{"compound": "SbAsTe3", "space_group": "No. 12", "system": "temperature: 900, carriers: electrons, doping: 19", "method": "r2SCAN", "share of polar phonons in the pure crystal's scattering of electrons at 900 K [%]": 80, "rate at which polar phonons scatter electrons in the pure crystal at 900 K [per ps]": 90.4, "conductivity with 10¹⁹ electrons per cm³ at 900 K by AMSET [S/cm]": 362, "electrons' deformation potential [eV]": 2.4, "electronic permittivity, as AMSET was given it": 33.8}
{"compound": "thortveitite-type In2Ge2O7", "method": "AMSET without the carriers' screening of phonons (r2SCAN's bands fitted to HSE06's, with spin-orbit coupling)", "share of polar phonons in the pure crystal's scattering of electrons at 900 K [%]": 99, "ratio of the best axis's peak power factor with electrons at 900 K by AMSET to the worst axis's at that doping": 1.1, "peak power factor with electrons at 900 K by AMSET along the best axis [μW/(cm K²)]": 1.5, "conductivity with 10¹⁹ electrons per cm³ at 900 K by AMSET [S/cm]": 11, "mobility with 10¹⁹ electrons per cm³ at 900 K by AMSET [cm²/(V s)]": 7}
{"compound": "La(CN2)Br", "space_group": "No. 11", "method": "AMSET without the carriers' screening of phonons (r2SCAN's bands fitted to HSE06's, with spin-orbit coupling)", "share of polar phonons in the pure crystal's scattering of electrons at 900 K [%]": 98, "ratio of the best axis's peak power factor with electrons at 900 K by AMSET to the worst axis's at that doping": 2.4, "peak power factor with electrons at 900 K by AMSET along the best axis [μW/(cm K²)]": 5.7, "conductivity with 10¹⁹ electrons per cm³ at 900 K by AMSET [S/cm]": 2, "mobility with 10¹⁹ electrons per cm³ at 900 K by AMSET [cm²/(V s)]": 1}
{"compound": "ZnGaPS", "space_group": "No. 160", "method": "AMSET without the carriers' screening of phonons (r2SCAN's bands fitted to HSE06's, with spin-orbit coupling)", "share of polar phonons in the pure crystal's scattering of electrons at 900 K [%]": 91, "ratio of the best axis's peak power factor with electrons at 900 K by AMSET to the worst axis's at that doping": 1.3, "peak power factor with electrons at 900 K by AMSET along the best axis [μW/(cm K²)]": 44.6, "conductivity with 10¹⁹ electrons per cm³ at 900 K by AMSET [S/cm]": 45, "mobility with 10¹⁹ electrons per cm³ at 900 K by AMSET [cm²/(V s)]": 28}